First-principles data

[PBEsol on HSE06 geometries] wurtzite ZnO in P63mc, Li on Zn's site next to Na on Zn's site, charge -1, spin 1/2, about C1 symmetry, nucleus: Na with 4 O at 2.15 to 2.28 Å, part of the defect, 2.28 Å from the atom with the most spin (remark: the isotropic part lacks core polarization): isotropic hyperfine constant A_iso of ²³Na = -4.79 MHz, axial component (A∥ − A_iso)/2 of the sodium-23 hyperfine tensor = 3.02 MHz